First-principles data

[LDA] In2Ga2P2SbAs [Cm] (remark: doubtful: it includes the strain energy of another functional's geometry): heat of formation = -0.2 eV atom⁻¹
[LDA] Zn8S7Se [Fmm2]: heat of formation = -0.5 eV atom⁻¹